DFT results

Q: What does harmonic transition-state theory on RPBE//rev-vdW-DF2 give for the surface reaction CH₃CH₂I_ads → CH₃CHI_ads + H_ads on Ru(0001) with 2.0 × 10¹⁴ cm⁻² of preadsorbed CH₂CHCHCH₂ (slab area 1.02 × 10⁻¹⁴ cm² per cell) (remark: only an estimate, as no saddle converged; further bonds break past the saddle)?
A: The lg(k_fwd/s⁻¹) at 200 °C is -1.9, the lg(k_fwd/s⁻¹) at 300 °C is 0.7 and the lg(k_fwd/s⁻¹) at 400 °C is 2.5.

Task: estimate the r2SCAN result for a Ga atom (bonded to 4 O; 3.38 Å from the defect) at an O vacancy (charge 0; the missing O was bonded to 3 Ga; nearest metals Ga at 1.4 Å, Ga at 1.7 Å, Ga at 2.3 Å, Ga at 3.3 Å and Ga at 3.4 Å) in amorphous Ga2O3 (remark: not checked against measurements; a learned potential made the glass; includes a lasting rearrangement of the glass; with the core hole its sign may differ).
Answer: initial-state Ga 1s core-level shift (CLS) from the mean Ga binding energy in the defect-free film -0.12 eV and Ga 1s binding energy shift in the initial-state approximation, relative to the same atom without the defect -0.13 eV

Task: estimate the r2SCAN result for an O atom (bonded to 1 Ga and 3 Zn; 3.80 Å from the defect) at an O vacancy (charge +2; the missing O was bonded to 1 Ga and 3 Zn; nearest metals Zn at 2.3 Å, Zn at 2.4 Å, Zn at 2.7 Å, Ga at 3.0 Å and Ga at 3.5 Å) in amorphous Ga-Zn oxide (Ga:Zn = 1:2) (remark: not checked against measurements; a learned potential made the glass; without the cell's charged background, about 0.2 eV higher per unit of positive charge; with the core hole its sign may differ).
Answer: initial-state O 1s core-level shift (CLS) from the mean O binding energy in the defect-free film 0.68 eV and O 1s binding energy shift in the initial-state approximation, relative to the same atom without the defect 0.23 eV

Q: What does optB88-vdW//rev-vdW-DF2 give for the reaction MoCl5* → MoCl4* + Cl* on Mo(110) precovered with 5.3 CO per nm² (1.12 nm² cell) (remark: the same calculation in rev-vdW-DF2 missed its lab check on clean surfaces' barriers; any barrier to entering the layer is left out)?
A: The energy of the activated complex relative to the reactant in the gas phase is -5.58 eV.

Q: What does rev-vdW-DF2//r2SCAN+rVV10 give for the removal of one surface atom as GeF4(g) on germanium (100)-(2×1) with a single chlorine on each dimer atom, after 4.7 Cl per nm² are replaced by fluorine (periodic surface cell, 1.28 nm² in area) (remark: not checked against measurements; an upper bound)?
A: The ΔE_removal at the most favorable site found, with any ligands drawn from the surface is 2.69 eV.

Q: What does r2SCAN+rVV10 give for a shorted capacitor of polar (Pca21) Hf0.5Zr0.5O2 (111) between Ru(0001) electrodes (6 cation planes thick, ordered alloy, hcp Ru strained to fit the film, abrupt single-domain model, polarization counted from cubic fluorite, with V in place of all the outermost cations and 1/2 O added for each outermost cation at its top interface, polarized away from the top interface, planes counted from the interface that the polarization points away from) (remark: not checked against measurements)?
A: The avg. cation Bader charge, cation plane no. 1 is 2.18 e, the avg. cation Bader charge, cation plane no. 2 is 2.67 e, the avg. cation Bader charge, cation plane no. 3 is 2.67 e, the avg. cation Bader charge, cation plane no. 4 is 2.67 e, the avg. cation Bader charge, cation plane no. 5 is 2.67 e and the avg. cation Bader charge, cation plane no. 6 is 2.53 e.

Task: estimate the harmonic transition-state theory on RPBE//rev-vdW-DF2 result for the reaction Al(CH3CH(CH2)CH3)3I* → Al(CH3CH(CH2)CH3)2I* + CH3CH(CH2)CH3* on Al/Cu-terminated η2-CuAl(001) (axes b < c < a) (remark: no saddle was found on the path).
Answer: lg(k_fwd/s⁻¹) at 200 °C 11.1, lg(k_fwd/s⁻¹) at 300 °C 11.7, lg(k_fwd/s⁻¹) at 400 °C 12.1 and log10 of the backward rate constant in site⁻¹ s⁻¹ at 300 °C and unit coverages 6.4

Task: estimate the r2SCAN result for Hf on Al's site next to Li on Al's site in wurtzite AlN (P63mc) (in its lowest form at each charge) (remark: not checked against measurements).
Answer: (0/-) CTL above the VBM 0.81 eV, dε(0/-1)/dP, referenced to the VBM -4 meV/GPa and d[EC − ε(0/-1)]/dP 46 meV/GPa

Task: estimate the r2SCAN ΔSCF on r2SCAN+rVV10 geometries result for an F atom (in F5W; bonded to W; F-W 1.89 Å) of the adsorbed product of the step O-H* + WF6 → O-WF5* + HF on hydroxylated (111)-oriented slab of bixbyite In₂O₃ with 3.4 bridged OH groups per nm² (coverage = 0.56/nm2) (remark: its lab check passed, but had no case like this; the product may have lower forms; less sure, as electrons probably drifted into a level that the hole pulls down).
Answer: F 1s core-level binding energy (CLBE, from the surface's pre-adsorption vacuum level, aligned to one measured peak) 689.59 eV

Q: What does HSE06 give for magnesium at an interstitial site in tetragonal PTO (remark: a lower state may be missing; the host's gap is unsure; this method missed its lab check)?
A: The (2+/+) CTL below the CBM is 0.44 eV.

Task: estimate the r2SCAN+rVV10 result for the NbOI₂-type monolayer NbOClI oriented with Cl above and I below (uniform switching path, fixed lattice constants, at the barrier top) (remark: not checked against measurements).
Answer: shortest niobium–oxygen distance for 6-coordinate niobium 1.83 Å, d_max(Nb–O) for 6-coordinated Nb 2.05 Å, shortest niobium–chlorine distance for 6-coordinate niobium 2.46 Å, d_max(Nb–Cl) for 6-coordinated Nb 2.59 Å, shortest niobium–iodine distance for 6-coordinate niobium 2.75 Å and d_max(Nb–I) for 6-coordinated Nb 2.86 Å

Q: What does RPBE on rescaled r2SCAN geometries give for nitrogen interstitial migration in hafnium diboride (HfB₂) (P6/mmm) (remark: not checked against measurements; a lower path may have been missed)?
A: The diffusion barrier in the (001) plane without zero-point correction is 1.15 eV and the ZPE-corrected (001) in-plane migration barrier (ZPE from r2SCAN) is 1.14 eV.

Task: estimate the r2SCAN+rVV10 result for a freestanding Hf₀.₅Zr₀.₅O₂ membrane with (101) faces and 8 cation layers, derived from the polar oIII polymorph (Pca2_1) (c as the polar axis, Hf and Zr alternating plane by plane, 2 O removed from each face of the 37 Å² slab cell with 2 F added for each one) (remark: not checked against measurements; it may have no barrier to the lower form; only metastable; the k-mesh can miss a band edge).
Answer: χ (bulk CBM, P⁺ surface) 4.17 eV

Q: What does HSE06 give for rhodium at the boron position in zinc-blende boron phosphide (F-43m) (remark: not converged with the cell's size)?
A: The 0–0 transition energy for electron capture starting from charge state +1 is 1.15 eV.

Q: What does HSE06 at r2SCAN's lattice give for the hydrogen–aluminum complex (Hᵢ–Al_Zn) in cubic zinc(II) selenide (defect charge 0, point group C3v)?
A: The defect bond length d_Al-H from a single-k-point calculation in the 64-site supercell is 1.624 Å.

Q: What does r2SCAN give for an In atom (bonded to 5 O; 3.78 Å from the defect) at an O vacancy holding two H (charge +2; as one H on metal and a hydroxyl; the missing O was bonded to 1 In and 2 Ga; nearest metals Ga at 1.9 Å, In at 1.9 Å, Ga at 3.1 Å, Ga at 3.2 Å and Ga at 3.6 Å) in amorphous 2:3:1 indium-gallium-zinc oxide (remark: such values missed their lab check, which had only other elements; a learned potential made the glass; includes a lasting rearrangement of the glass)?
A: The nuclear quadrupole interaction constant C_Q(¹¹⁵In) is 204 MHz and the EFG asymmetry parameter η is 0.51.

Q: What does r2SCAN on HSE06 geometries give for the zirconium–titanium complex (Zr_Hf–Ti_Hf) in polar orthorhombic hafnia (Pca2₁) (charge +1, spin 1/2, about C1 symmetry, nucleus: O with 1 Ti at 1.88 Å, 1 Hf at 2.22 Å and 1 Zr at 2.51 Å, 2.3 Å from the atom with the most spin) (remark: a lower, rearranged state exists; the electron may be partly the host's own)?
A: The eQV_zz/h at the ¹⁷O nucleus is -4.95 MHz and the Voronoi spin population of the atom is 0.341 electrons.

Task: estimate the PBE0-D3(BJ)/SMD//B3LYP-D4 result for Si–C bond scission by water in the low-k SiOCH cluster model Si(OH)₃–CH₃ under aqueous conditions (4 further explicit waters, in pure water, an alternative to the lowest path found, dissociative path) (remark: this method missed its lab check; rough, as a constrained structure stands in for a saddle).
Answer: ΔG‡(25 °C, largest rise from reactants or any earlier minimum) 194.7 kJ mol⁻¹

Q: What does DD-PBE0 on HSE06 geometries give for the chlorine–aluminum complex (Cl_C–Al_Si) in 4H-silicon carbide (4H polytype, charge -1, spin 1/2, on the hexagonal site of C and the quasi-cubic site of Si, about C1 symmetry, nucleus: C with 4 Si at 1.88 to 1.89 Å, 4.39 Å from the atom with the most spin, mean of 2 alike)?
A: The A_iso(¹³C) is 24.9 MHz, the ¹³C anisotropic hyperfine parameter b (A∥ = a + 2b) is 1.26 MHz and the Voronoi spin population of the atom is 0.015 electrons.

Q: What does r2SCAN give for an O atom (bonded to 3 In and 1 Zn; 2.87 Å from the defect) at an O vacancy holding two H (charge +2; as one H on metal and a hydroxyl; the missing O was bonded to 3 In and 1 Zn; nearest metals Zn at 1.8 Å, In at 2.2 Å, In at 2.3 Å, In at 2.8 Å and In at 3.0 Å) in amorphous In-Zn oxide (In:Zn = 1:1) (remark: not checked against measurements; a learned potential made the glass; without the cell's charged background, about 0.2 eV higher per unit of positive charge; with the core hole its sign may differ)?
A: The initial-state O 1s core-level shift (CLS) from the mean O binding energy in the defect-free film is 0.46 eV and the O 1s binding energy shift in the initial-state approximation, relative to the same atom without the defect is 0.21 eV.

Q: What does r2SCAN with a full core hole give for an O atom (neighbours Ga at 1.82 Å (which has 4 O), In at 2.10 Å (4 O), In at 2.14 Å (5 O); 2.39 Å from the defect) at an O vacancy (charge 0; the missing O was bonded to 2 In and 1 Ga; nearest metals Ga at 1.6 Å, In at 1.8 Å, In at 2.5 Å, In at 3.3 Å and In at 3.5 Å) in amorphous 4:1:1 indium-gallium-zinc oxide (remark: such values missed their lab check; a learned potential made the glass)?
A: The chemical shift of the O K absorption edge onset vs. the same atom with the defect absent is -0.30 eV and the defect-induced shift of the same atom's O K-edge absorption centroid is -0.25 eV.

Task: estimate the PBEsol result for titanium-doped Hf₀.₂₅Zr₀.₇₅O₂ in the polar Pca2_1 phase, Ti on 3.12% of cation sites (zero stress, one Zr₂₄Hf₇TiO₆₄ special quasirandom structure (SQS)).
Answer: mean static k value at fixed strain 26.6, ε11^S (static, a = long axis) 23.0, constant-strain static dielectric constant, b-axis component 29.4 and static dielectric constant along the polar c axis at fixed strain 27.5

Q: What does DD-PBE0 on HSE06 geometries give for the hydrogen–magnesium complex (Hᵢ–Mg_C) in carbon (C) (Fd-3m) (charge 0, spin 1/2, about Cs symmetry, nucleus: H with 1 C at 1.04 Å and 1 Mg at 1.56 Å, part of the defect, 2.41 Å from the atom with the most spin)?
A: The isotropic hyperfine constant a of the ¹H nucleus is -1.49 MHz, the ¹H dipolar hyperfine coupling T (A∥ = a_iso + 2T) is -3.40 MHz and the Voronoi spin population of the atom is 0.012 electrons.

Q: What does r2SCAN give for the magnesium–gallium complex (Mg_Si–Ga_Si) in α-quartz silicon dioxide (charge -1, atom: Mg with 4 O at 1.81 to 2.02 Å, part of the defect)?
A: The QTAIM atomic charge of Mg in the ground state is 1.68 e.